[r2SCAN ΔSCF on r2SCAN+rVV10 geometries] hydroxylated monoclinic ZrO2(-111), with 4.5 bridging OH per nm², C atom (bonded to 3 H and C) of intact adsorbed EtOH, coverage 0.75 per nm² (remark: its lab check passed, but had no case like this; a bond of the surface opens): C 1s binding energy (referenced to the vacuum level of the adsorbate-free surface, calibrated to one measured line) = 290.09 eV
[HSE06 ΔSCF on r2SCAN+rVV10 geometries] α-cristobalite SiO2(101) with 4.9 single silanols per nm², C atom (bonded to H and 3 C; one of 3 alike) of intact adsorbed La(iPrCp)3, coverage 0.61 per nm² (remark: its lab check passed, but had no case like this): C 1s binding energy (referenced to the vacuum level of the adsorbate-free surface, calibrated to one measured line) = 290.11 eV
[r2SCAN ΔSCF on r2SCAN+rVV10 geometries] clean Rh(111), C atom (in CH3Zn; bonded to 3 H and Zn) of reacted ZnMe2 (split into CH3Zn (on Rh) and CH3 (on Rh)), adsorbed at a surface density of 1.01 × 10¹⁴ per cm² (remark: its lab check passed, but had no case like this; other products may be lower; a charge-transfer final state, so the main line may lie higher): binding energy of the C 1s photoemission line (zero at the Fermi level, calibrated using one measured line) = 282.80 eV
[PBEsol ΔSCF on r2SCAN+rVV10 geometries] Mo(110), with half a layer of O in threefold hollows (2×1), C atom (bonded to O and Ru, and to 3 Mo of the surface) of intact adsorbed RuCpEt(CO)2, coverage 0.89 per nm² (remark: its lab check passed, but had no case like this): binding energy of the C 1s photoemission line (zero at the Fermi level, calibrated using one measured line) = 285.40 eV
[RPBE ΔSCF on r2SCAN+rVV10 geometries] clean Ru(0001), C atom (in C5H4; bonded to 2 C, and to 3 Ru of the surface) of the adsorbed product of the step C5H5* → C5H4* + H* (earlier: Cp is adsorbed alone), adsorbed at a surface density of 0.99 × 10¹⁴ per cm² (remark: its lab check passed, but had no case like this; the product may have lower forms): binding energy of the C 1s photoemission line (zero at the Fermi level, calibrated using one measured line) = 283.79 eV
[r2SCAN ΔSCF on r2SCAN+rVV10 geometries] pristine am-InGaZnO4 surface, C atom (in CH3; bonded to 3 H, and to O of the surface) of reacted AlMe2Cl (split into CH3AlCl (on O) and CH3 (on O)), adsorbed at a surface density of 0.86 × 10¹⁴ per cm² (remark: its lab check passed, but had no case like this; one small patch, and a learned potential made the glass; other products may be lower): C 1s binding energy (referenced to the vacuum level of the adsorbate-free surface, calibrated to one measured line) = 292.57 eV
[r2SCAN ΔSCF on r2SCAN+rVV10 geometries] bare Si(100), with buckled dimers (p(2×2)), C atom (bonded to 2 H, O and C; C-O 1.44 Å, C-C 1.51 Å; one of 3 alike) of intact adsorbed Si(OEt)4, coverage 0.85 per nm² (remark: its lab check passed, but had no case like this; at best metastable, as a reacted form is lower): C 1s binding energy (referenced to the vacuum level of the adsorbate-free surface, calibrated to one measured line) = 292.15 eV
[RPBE ΔSCF on r2SCAN+rVV10 geometries] bare W(110), C atom (in C4H10Ga; bonded to 3 H and C; C-C 1.52 Å) of reacted GaEt3 (split into C4H10Ga (on W) and C2H5 (on W)), coverage 0.88 per nm² (remark: its lab check passed, but had no case like this; other products may be lower): binding energy of the C 1s photoemission line (zero at the Fermi level, calibrated using one measured line) = 284.66 eV
[r2SCAN ΔSCF on r2SCAN+rVV10 geometries] Ir(111), with a quarter layer of O in fcc hollows (2×2), C atom (bonded to F, and to O and Ir of the surface) of intact adsorbed CF, coverage 0.98 per nm² (remark: its lab check passed, but had no case like this; at best metastable, as a reacted form is lower; a bond of the surface opens): binding energy of the C 1s photoemission line (zero at the Fermi level, calibrated using one measured line) = 287.19 eV
[HSE06 ΔSCF on r2SCAN+rVV10 geometries] bare MgO(100) surface, C atom (bonded to H, 2 C and Zr; one of 5 alike) of intact adsorbed ZrCp(NMe2)3, adsorbed at a surface density of 0.71 × 10¹⁴ per cm² (remark: its lab check passed, but had no case like this; a bond of the surface opens): C 1s binding energy (referenced to the vacuum level of the adsorbate-free surface, calibrated to one measured line) = 289.06 eV
[PBEsol ΔSCF on r2SCAN+rVV10 geometries] hydroxyl-terminated α-Al2O3(0001) at a bridging OH coverage of 15.3 nm⁻², C atom (in C8H11O2Si; bonded to 3 H and O; one of 2 alike) of the adsorbed product of the step O-H* + SiPh(OMe)3 → O-SiPh(OMe)2* + MeOH, adsorbed at a surface density of 0.73 × 10¹⁴ per cm² (remark: its lab check passed, but had no case like this; the product may have lower forms): C 1s binding energy (referenced to the vacuum level of the adsorbate-free surface, calibrated to one measured line) = 291.11 eV
[r2SCAN ΔSCF on r2SCAN+rVV10 geometries] hydroxylated monoclinic HfO2(-111) surface (2.3 terminal OH/nm², 2.3 bridging OH/nm²), C atom (bonded to 2 H, O and C; one of 4 alike) of intact adsorbed Si(OEt)4, adsorbed at a surface density of 0.76 × 10¹⁴ per cm² (remark: its lab check passed, but had no case like this): C 1s binding energy (referenced to the vacuum level of the adsorbate-free surface, calibrated to one measured line) = 291.33 eV
[r2SCAN ΔSCF on r2SCAN+rVV10 geometries] (0001) surface of β-Si3N4 with NH2 and NH coverages of 6.0 and 6.0 nm⁻², C atom (in C6H18HfN3; bonded to 3 H and N; one of 2 alike) of the adsorbed product of the step N-Hf(NEtMe)3* + NH3 → N-Hf(NH2)(NEtMe)2* + HNEtMe (earlier: Hf(NEtMe)4 binds at N-H and loses NEtMe as HNEtMe), adsorbed at a surface density of 0.67 × 10¹⁴ per cm² (remark: its lab check passed, but had no case like this; the product may have lower forms): C 1s binding energy (referenced to the vacuum level of the adsorbate-free surface, calibrated to one measured line) = 289.20 eV
[PBEsol ΔSCF on r2SCAN+rVV10 geometries] bare Cu(111), C atom (in C2H5Zn; bonded to 2 H, C and Zn) of reacted ZnEt2 (split into C2H5Zn (on Cu) and C2H5 (on Cu)), coverage 0.67 per nm² (remark: its lab check passed, but had no case like this; other products may be lower): binding energy of the C 1s photoemission line (zero at the Fermi level, calibrated using one measured line) = 283.32 eV
[r2SCAN ΔSCF on r2SCAN+rVV10 geometries] bare RuAl(110), C atom (bonded to 3 H and Al, and to Ru of the surface; one of 2 alike) of intact adsorbed AlMe3, coverage 1.00 per nm² (remark: its lab check passed, but had no case like this): binding energy of the C 1s photoemission line (zero at the Fermi level, calibrated using one measured line) = 283.76 eV
[HSE06 ΔSCF on r2SCAN+rVV10 geometries] gaseous carbon dioxide (CO2), C atom (bonded to 2 O), molecule in isolation: C 1s core-electron binding energy (CEBE) relative to vacuum after calibration to a single measured line = 297.91 eV, C 1s binding energy shift relative to C bonded to 4 H in gas-phase CH4 = 7.07 eV
[r2SCAN ΔSCF on r2SCAN+rVV10 geometries] clean CoSi2(111) surface with Si–Co–Si trilayer termination, C atom (bonded to F and 2 C; one of 2 alike) of intact adsorbed hexafluorobutadiene, adsorbed at a surface density of 0.91 × 10¹⁴ per cm² (remark: its lab check passed, but had no case like this; at best metastable, as a reacted form is lower): binding energy of the C 1s photoemission line (zero at the Fermi level, calibrated using one measured line) = 286.17 eV
[RPBE ΔSCF on r2SCAN+rVV10 geometries] gaseous tetraethoxozirconium (Zr(OEt)4), C atom (bonded to 3 H and C; one of 4 alike), molecule in isolation (remark: its lab check passed, but lacked some of these elements): C 1s core-electron binding energy (CEBE) relative to vacuum after calibration to a single measured line = 290.27 eV, C 1s binding energy shift relative to C bonded to 4 H in gas-phase CH4 = -0.57 eV